Computed values

Crystal; Symmetry; System; Method; Remark; Result
monoclinic Hf3PTe3; P2_1/m, no. 11; -; hybrid DFT (HSE06); -; DOS within ~0.4 eV of EF 0.288 states/eV per atom
trigonal Au7Cu2; P-31m, no. 162; -; DFT (r2SCAN); -; ΔHf -0.01 eV per atom
(001)-oriented orthorhombic Ba2S3Sr surface; Immm, no. 71; 13.2 Å film; DFT (r2SCAN); -; E_vac − E_CBM 1.43 eV
ordered In0.5Ga0.5As; -; film, in (110) orientation,, about 8 Å thick; DFT (r2SCAN); -; ionisation energy 5.18 eV
SrO2; Cmcm; Lu substituting for Sr, 1 in 12; hybrid DFT (HSE06); -; "calculated HOMO-LUMO gap 2.930 eV; total magnetic moment per cell 1 μB; maximum local spin moment 0.498 μB"
(010)-oriented orthorhombic PtSbSe surface; Pmn2_1, no. 31; 10.3 Å film; r2SCAN+SOC; -; DOS within ~0.2 eV of EF 0.702 states/eV per atom
(10-10)-oriented hexagonal AlAs2Hf6 surface; P-62m, no. 189; 6.3 Å film; DFT (PBEsol); -; electron work function 3.86 eV
AsSe2; -; neutral Se vacancy (next to 1 As) in a sheet, 30-atom cell; DFT-LDA; doubtful; ionisation energy 5.26 eV
hexagonal CuMgY; P-62m, no. 189; -; PET-MAD-S 1.6 (machine-learned potential); -; "c44 39.74 GPa; VRH Poisson's ratio 0.312; polycrystalline P-wave velocity 4.380 km s⁻¹; transverse elastic wave velocity in the polycrystal 2.290 km s⁻¹; elastic-constant Debye temperature TD 275.0 K"
hexagonal RhSi3Y2; P6_3/mmc, no. 194; Zr atom occupying an Y lattice site (next to 12 Si), 1 in 8; DFT (PBEsol); -; substitution energy 0.41 eV
rhombohedral I2OTh; R3m, no. 160; 2D slab, 1 layer; HSE06+D3(BJ); -; calculated VBM–CBM gap 2.54 eV
(110)-oriented tetragonal Cu2MoTi3 surface; P4/mmm, no. 123; 6.7 Å film; DFT-LDA; doubtful: it includes the strain energy of another functional's geometry; surface energy 2.29 J/m²
La3YBi2Sb2; Cmmm; -; PET-OMat-S (machine-learned potential); -; compression modulus 50 GPa
monoclinic ordered In0.5Al0.5As0.375Sb0.625; Cm, no. 8; neutral interstitial Cu atom, 32-atom cell, from the pure elements; r2SCAN+SOC; doubtful: it includes the strain energy of another functional's geometry; ΔEf 1.72 eV
Zr2Ge3SiN8; R3m; Sb substituting for Si, 1 in 4; DFT (PBEsol); -; substitution energy 3.26 eV
(100)-oriented tetragonal Co2Si2Y surface; I4/mmm, no. 139; 9.6 Å film; PET-OMat-S (machine-learned potential); -; surface energy 2.03 J/m²
trigonal AlGeS3; P-31m, no. 162; -; BEEF-vdW; -; calculated VBM–CBM gap 1.92 eV
trigonal PbSr5Te6; P-31m, no. 162; -; DFT (r2SCAN); -; "hole effective mass (harmonic mean over directions) 0.644 m₀; Voigt–Reuss–Hill shear modulus 20.74 GPa; modulus of elasticity (Hill average) 52.08 GPa; excess enthalpy over a mechanical mixture of P63/mmc SrTe and P63/mmc PbTe 4.385 meV per atom; VRH Poisson's ratio 0.256; polycrystalline P-wave velocity 3.498 km s⁻¹"
tetragonal NbSi2Ti2; P4/mbm, no. 127; -; EV93; -; DOS within ~0.4 eV of EF 0.509 states/eV per atom
(001)-oriented monoclinic C3Ta2V2 surface; C2/m, no. 12; 5.0 Å film; hybrid DFT (HSE06); doubtful: it includes the strain energy of another functional's geometry; surface energy 2.46 J/m²
(110)-oriented cubic HfMgNiZn surface; F-43m, no. 216; 6.7 Å film; vdW-DF-cx; -; electron work function 3.66 eV
Sr2HfS4; Pbam; (100) surface, 10.9 Å film; DFT (PBEsol); -; surface energy 0.87 J/m²
(001)-oriented orthorhombic As2La3P surface; Immm, no. 71; 12.9 Å film; DFT-LDA; doubtful: it includes the strain energy of another functional's geometry; surface energy 1.24 J/m²
(110)-oriented tetragonal ordered W0.1Mo0.9 surface; P4/mmm, no. 123; 4.4 Å film; hybrid DFT (HSE06); doubtful; DOS within ~0.2 eV of EF 0.700 states/eV per atom
Y2Ni6B; -; (111) film, about 9 Å thick (on the ordered crystal's own axes); DFT (r2SCAN); -; electron work function 3.72 eV
Hf2ScRu4In; P2/m; -; DFT (r2SCAN); -; "DOS within ~0.4 eV of EF 0.576 states/eV per atom; excess enthalpy over a mechanical mixture of R-3m Hf3Ru4In and R-3m Sc3Ru4In -15.01 meV per atom"
tetragonal Al6Co2Ni3Ru; I4mm, no. 107; -; DFT (r2SCAN); -; "length of lattice vector a 4.045 Å; c 17.57 Å"
Li3CdTi4Al4Ga4; Fmm2; -; DFT (PBEsol); -; ΔHf -0.33 eV per atom
Sc2ZrGa2; P4/mbm; Sn substituting for Ga, 1 in 12; DFT-LDA; doubtful: it includes the strain energy of another functional's geometry; substitution energy -0.01 eV
tetragonal In5IrZr; P4/mmm, no. 123; neutral In vacancy (12-fold site), 28-atom cell, from the pure elements; r2SCAN+SOC; -; ΔEf 0.35 eV
(100)-oriented orthorhombic Mo4Nb2W surface; Fmm2, no. 42; 7.9 Å film; PET-OMAD-S (machine-learned potential); -; surface energy 3.38 J/m²
(110)-oriented tetragonal Nb3Ti4 surface; I4/mmm, no. 139; 11.5 Å film; HISS; -; calculated VBM–CBM gap 0.00 eV